First-principles data

At the TASK level, an interstitial O atom close to the interface between SiO2 and 4H-SiC(1-100) (d = 1.8 Å into 4H-SiC (interface 2), q = +2: 1 C + 1 Si bonded, q = -2: 3 Si bonded) (remark: one site in one model; a metastable level in HSE06; includes a wider rearrangement of the stack; the same calculation in HSE06 missed its lab check) shows a Fermi level above the 4H-SiC VBM at which charge states -1 and -2 have equal formation energy of 1.96 eV.